DFT results

Calculations on the ligand transfer F* + Sn(acac)2 → acac* + SnF(acac), which hands acac to the added Al atom (originally bonded to 5 F) on α-AlF3(01-12) with one extra AlF3 formula unit (1.92 nm^2 surface supercell) with r2SCAN+rVV10 yield a r(O-Al) at the TS, bond formed of 2.56 angstrom, a r(Sn-F) at the TS, bond formed of 2.69 angstrom, a Sn-O interatomic distance at the saddle point, shorter of two bonds the reaction breaks of 2.24 angstrom, a Sn-O distance at the transition state, a bond that the reaction breaks, longer of two of 2.36 angstrom, a r(F-Al) at the TS, bond broken of 1.65 angstrom and a lower bound on the barrier's imaginary frequency along the reaction coordinate at the transition state of 86 cm-1.